{"formula": "V3Mn2Al", "sg": "P4mm", "xc": "r2SCAN meta-GGA", "interband ε2 averaged over 800–2500 nm": 33}
{"formula": "Sr2V3O9", "sg": "P21/c", "xc": "r2SCAN+U", "average QTAIM charge of Sr [e]": 1.69, "average QTAIM charge of V [e]": 2.25, "average QTAIM charge of O [e]": -1.12}